Computed values

Si8GeCSn6 (Cm) was studied in DFT (PBE), where its cell volume per atom equals 24.4 Å³ per atom. ordered AlP0.2As0.8 (#119) was studied in DFT (PBEsol), where its polycrystalline shear wave velocity equals 3.433 km/s and its ΘD (elastic) equals 403.5 K. Within DFT (PBEsol), NaCl-type HfC(001) surface (t_film = 7.0 Å) is found to have an average nearest-neighbor distance ⟨dNN⟩ of 2.258 angstrom, a film thickness measured between the outermost atomic centers of 4.592 angstrom and a minimum atomic pair distance r_min of 2.220 angstrom. Within DFT (PBEsol), the (11-20) surface of SiC3 (R3m) (5.6 Å film) is found to have a theoretical minimum direct band gap of 0.497 eV.